First-principles data

At the r²SCAN+D3(BJ) level, InSbSTe2 (C2/m) (remark: doubtful) shows a harmonic mean of the directional hole effective masses of 0.613 m_0.
According to BEEF-vdW, Hg3SSe2 (C2/c) has a harmonic mean of the directional hole effective masses of 0.917 m_0.
According to r²SCAN+D3(BJ), Sc3Br2ClI6 (Cm) (remark: doubtful) has a harmonic mean of the directional hole effective masses of 1.825 m_0.
According to r²SCAN+rVV10, SnTiSiGeO7 (P1) has a harmonic mean of the directional hole effective masses of 1.641 m_0.